Computed values

- CaAuAs in P-6m2, +4.5% uniaxial strain along [1-100], other dimensions held: GGA-PBEsol (remark: without LO-TO splitting) highest-frequency Γ mode without LO–TO splitting 167 cm-1